| compound | space group | system | theory | result |
|---|---|---|---|---|
| Cu2SiS3 | Cmc21 | - | DFT-PBEsol | hole effective mass (harmonic mean over directions) 0.699 mₑ |
| AlNbC₂(112̄0) surface | R3̄m | 9.3 Å film | mBEEF | DOS near E_F (about ±0.2 eV) 0.213 states/eV per atom |